{"formula": "adsorbate-free Pd (111) facet", "case": "surface Pd atom (bonded to 9 Pd, and to C of the adsorbate; 0.1 Å above the adsorbate-free surface's top heavy atom) beside reacted MgCp2 (split into C5H5Mg (on Pd) and C5H5 (on Pd)), adsorption density 0.95 nm⁻²", "xc": "RPBE ΔSCF on r²SCAN+rVV10 geometries", "remark": "its lab check passed, but had no case like this; other products may be lower", "BE(Pd 3d5/2) relative to the Fermi edge with single-line experimental calibration [eV]": 335.63, "ΔBE(Pd 3d5/2) vs. the substrate peak [eV]": 0.54}